Computed values

| formula | system | theory | remark | result |
|---|---|---|---|---|
| gaseous Cu(C8H5F3NO)2 (C8H5F3NO has SMILES [O-]C(=Cc1ccccn1)C(F)(F)F) | from the crystal with space group P-1, 2 formula units per primitive cell | rev-vdW-DF2 | - | dipole moment 4.04 D; lowest harmonic wavenumber 15 cm-1; mean Cu-O bond length 1.915 Å; mean Cu-N bond length 1.998 Å |
| gaseous YCl2(OEt) | name: dichloro(ethoxo)yttrium | ωB97M-V without VV10//ωB97X-D3(BJ) | - | dipole moment 3.28 D |
| gaseous RhHF5 | - | ωB97X-D3(BJ) | a species has a lower, rearranged form | dipole moment 2.24 D |
| isolated neutral Xe–Hg diatomic system | lowest-lying state found, taken as positive with the positive pole at Hg | scalar-relativistic r²SCAN | - | dipole moment (0.4 Å apart) -2.32 D; dipole moment (0.45 Å apart) -2.84 D; dipole moment (0.5 Å apart) -0.28 D; dipole moment (0.6 Å apart) -1.68 D; dipole moment (0.7 Å apart) -1.21 D; dipole moment (0.8 Å apart) 1.56 D |
| gaseous GaMe2(CH2SiMe3) | name: dimethyl(trimethylsilylmethyl)gallium | ωB97M-V without VV10//ωB97X-D3(BJ) | - | dipole moment 0.30 D |
| an isolated pair of neutral Al and Fe atoms | lowest electronic state found, positive if the Fe end is positive | scalar-relativistic r²SCAN | - | dipole moment (0.45 Å apart) 1.11 D; dipole moment (0.5 Å apart) 0.54 D; dipole moment (0.6 Å apart) -0.10 D; dipole moment (0.7 Å apart) 0.92 D; dipole moment (0.8 Å apart) 1.06 D; dipole moment (0.9 Å apart) 1.97 D |
| gaseous MoH(OSiH(OSiH3)2)Cp2 | - | ωB97X-D3(BJ) | - | dipole moment 4.79 D |
| gaseous SbMe2(SiH3) | - | PBE0-D3(BJ) | - | dipole moment 0.94 D; HOMO energy -6.56 eV; calculated HOMO-LUMO gap 6.10 eV; zero-point energy 254.8 kJ/mol; standard entropy at 298 K 385 J/(mol K); harmonic wavenumber of the strongest infrared band 860 cm-1 |